{"formula": "FeGa2Al6", "sg": "#189", "xc": "PET-OMat-S (machine-learned potential)", "GH [GPa]": 30.42, "VRH Young's modulus [GPa]": 81.20, "c11 [GPa]": 148.6, "c12 [GPa]": 58.72, "c13 [GPa]": 59.89, "c33 [GPa]": 97.33}
{"formula": "BaPdO3", "sg": "#186", "xc": "r2SCAN meta-GGA", "V/N [Å^3/atom]": 15.1}
{"formula": "Zn2Ga2S2Se3", "sg": "P-3m1", "xc": "HSE06+D3(BJ)", "V/N [Å^3/atom]": 20.4}
{"formula": "TiSi", "sg": "#65", "xc": "DFT (PBEsol)", "E_form [eV per atom]": -0.62, "experimental value": "TiSi (orthorhombic, Pnma): formation enthalpy = -39.2 kcal/mol"}
{"formula": "Chevrel-phase Mo3Te4", "case": "-0.8% biaxial strain in the (11-20) plane", "xc": "r²SCAN0", "strain energy [meV/atom]": 0.401, "average in-plane stress (tensile positive) [GPa]": -0.361}
{"formula": "La3YAl2O9", "sg": "#156", "xc": "r2SCAN meta-GGA", "hole effective mass (harmonic mean over directions) [m_e]": 4.214}
{"formula": "Ag2Sn3Pb", "sg": "#224", "xc": "LDA (VWN)", "remark": "doubtful", "density of states within about 0.4 eV of the Fermi energy [states/eV per atom]": 0.595}
{"formula": "ordered Hf0.5Ti0.5Au", "sg": "#12", "xc": "HSE06 hybrid DFT", "density of states within about 0.2 eV of the Fermi energy [states/eV per atom]": 0.324, "spin polarization near the Fermi level [%]": -3.61, "highest spin magnetic moment among all atomic sites [Bohr magnetons]": 1.306}
{"formula": "FeBi2O6", "sg": "#58", "case": "at 10 GPa", "xc": "DFT (PBEsol)", "density of states within about 0.4 eV of the Fermi energy [states/eV per atom]": 0.372, "spin polarization near the Fermi level [%]": -24.96, "highest spin magnetic moment among all atomic sites [Bohr magnetons]": 1.271}
{"formula": "GaSeS", "sg": "P1", "xc": "r2SCAN meta-GGA", "electron effective mass [m_e]": 0.30}
{"formula": "SrPt4Sn", "sg": "#216", "xc": "AM05", "V/N [Å^3/atom]": 18.6}
{"formula": "Ga5N2P2As", "sg": "#44", "xc": "r2SCAN meta-GGA", "longest center-to-vertex distance in the P coordination polyhedron [Å]": 2.314}
{"formula": "Ti3Ru2Cu", "sg": "#123", "case": "+2.4% uniaxial strain along [001]", "xc": "r2SCAN meta-GGA", "density of states within about 0.2 eV of the Fermi energy [states/eV per atom]": 0.646, "strain energy [meV/atom]": 4.151, "uniaxial stress (+ tensile, − compressive) [GPa]": 4.218}
{"formula": "LaYGeN2O2", "sg": "#156", "xc": "DFT (PBEsol)", "calculated direct gap Eg,dir [eV]": 1.492}
{"formula": "Ta2Au", "sg": "#12", "xc": "PET-OMat-S (machine-learned potential)", "bulk elastic modulus [GPa]": 174}
{"formula": "Ge3ZrO8", "sg": "#111", "xc": "DFT (PBEsol)", "remark": "without LO-TO splitting", "top zone-centre optical mode [cm⁻¹]": 810}
{"formula": "MgLi2SiS4", "sg": "#121", "xc": "HSE06 hybrid DFT", "calculated E_gap [eV]": 4.27}
{"formula": "PtCuAl6", "sg": "#123", "xc": "EAM (force field)", "remark": "without LO-TO splitting", "top zone-centre optical mode [cm⁻¹]": 309}
{"formula": "CrFe5Al2", "sg": "#139", "xc": "PET-OMat-S (machine-learned potential)", "GH [GPa]": 105.4, "VRH Young's modulus [GPa]": 260.6, "c11 [GPa]": 335.4, "c12 [GPa]": 41.00, "c13 [GPa]": 120.7, "c33 [GPa]": 243.9}
{"formula": "ZrNH", "sg": "#131", "xc": "r2SCAN meta-GGA", "crystal density [g/cm3]": 5.571, "⟨dNN⟩ [Å]": 2.178}
{"formula": "TiNb3P4", "sg": "Pmm2", "xc": "DFT-LDA", "calculated E_gap [eV]": 0.00}
{"formula": "TaNbZn6", "sg": "P4/mmm", "xc": "HSE06 hybrid DFT", "calculated E_gap [eV]": 0.00}
{"formula": "TiCo4Pt", "sg": "#216", "case": "-1.5% biaxial strain in the (111) plane, other dimensions held", "xc": "DFT-LDA", "magnetic moment per atom [μB/atom]": 0.74}
{"formula": "Cd4MgIn3", "sg": "#166", "xc": "DFT (PBEsol)", "V/N [Å^3/atom]": 23.2}